[DFT (LDA)] TaSn3TeS5Se2 in Pm (remark: doubtful: it includes the strain energy of another functional's geometry): ΔE_mix vs. Pm TaSn3S6Se2 and Pm TaSn3Te6Se2 = 22.53 meV per atom